Computed values

[vdW-DF-C09] In3AlP2As2 (Cm, #8), (001) biaxial strain, ε = -1%: effective mass of electrons = 0.06 m₀
[PBE+U] Ta3NbO10 (Pm): effective mass of electrons = 0.58 m₀
[DFT (PBEsol)] Mg5Cd3S8 (P-42m): effective mass of electrons = 0.22 m₀
[DFT-LDA] alpha-WO3 (P4/nmm, #129), (001) biaxial strain, ε = -3% (remark: doubtful): effective mass of electrons = 0.24 m₀ [experiment: unstrained WO3 (P21/c): electron mass = 0.9 m_e (298 K, approximate value)]
[DFT (PBE)] Sc2Ti2O7 (C2/m, #12), (010) biaxial strain, ε = +0.75%: effective mass of electrons = 3.11 m₀
[r²SCAN+D3(BJ)] PI3 (P63, #173): effective mass of electrons = 1.31 m₀
[rev-vdW-DF2] GeBi3SbTe7 (P3m1, #156), (0001) biaxial strain, ε = -1.5%: effective mass of electrons = 0.12 m₀
[DFT (PBE)] Cu2ZnHfS4 (I-4, #82): effective mass of electrons = 0.57 m₀
[TPSS] clinopyroxene MgGeO3 (C2/c), at 4.5 GPa: effective mass of electrons = 0.34 m₀
[DFT (PBEsol)] Na3Li3Cl4I2 (P2/m, #10), (100) biaxial strain, ε = -3%: effective mass of electrons = 0.41 m₀
[vdW-DF2] HfTiO4 (Pmn21): effective mass of electrons = 1.05 m₀
[DFT-LDA] CdTeMoO6, sheet, biaxially strained in plane by +1%: effective mass of electrons = 1.06 m₀
[DFT (PBE)] K2AuAs (Cmcm, #63), (001) biaxial strain, ε = +1%: effective mass of electrons = 0.28 m₀
[DFT (PBE)] Y2Al3BN6 (Cm, #8), pressurized to 6 GPa: effective mass of electrons = 1.30 m₀
[PBE+D3] Al3As2Sb (I-4m2): effective mass of electrons = 0.12 m₀
[LDA (VWN)] Mg3SSe2 (P3m1): effective mass of electrons = 0.20 m₀
[r²SCAN+D3(BJ)] Mo4S3Se4Te (Cm, #8): effective mass of electrons = 0.68 m₀
[WC] hexagonal La2O3 (P-3m1, #164), (10-10) biaxial strain, ε = +1.5% (remark: doubtful): effective mass of electrons = 1.45 m₀
[vdW-DF-cx] LaScSi2O7 (C2, #5): effective mass of electrons = 2.06 m₀
[revPBE] Sr2TiPbO6 (P4/mmm) (remark: doubtful: the gap is so narrow that the bands may be inverted): effective mass of electrons = 0.19 m₀
[DFT (PBEsol)] CsTlTiF6 (P3m1, #156), under uniaxial strain of -1% in the [11-20] direction (remark: doubtful): effective mass of electrons = 6.88 m₀
[r²SCAN+D3(BJ)] GeSiC2 (P-6m2): effective mass of electrons = 0.46 m₀
[r2SCAN meta-GGA] InGa2BN4 (P3m1, #156): effective mass of electrons = 0.20 m₀
[vdW-DF] Ta2O5 (Pmmn, #59), (001) biaxial strain, ε = +0.75%: effective mass of electrons = 0.42 m₀
[DFT (PBEsol)] B6N5P (R3, #146), (0001) biaxial strain, ε = -2.4%: effective mass of electrons = 0.40 m₀
[DFT (PBEsol)] GaAlO3 (Cm, #8), under uniaxial strain of -1.5% in the [001] direction: effective mass of electrons = 0.32 m₀
[mBJ] Hf2SnGeO8 (Cmmm), +1.5% biaxial strain in the (010) plane: effective mass of electrons = 0.40 m₀
[PBE+D3(BJ)] demicheleite-(Cl) (BiSCl), (001) biaxial strain, ε = +0.5%: effective mass of electrons = 0.83 m₀
[SCAN] Ca2Nb2O7 (Cmc21, #36): effective mass of electrons = 1.31 m₀
[DFT (PBEsol)] cubic KPbCl3: effective mass of electrons = 0.25 m₀
[DFT (PBE)] HfGeO4 (P-4m2, #115), pressurized to 4 GPa: effective mass of electrons = 0.25 m₀
[DFT (PBEsol)] SrCaO2 (Pnma, #62): effective mass of electrons = 0.41 m₀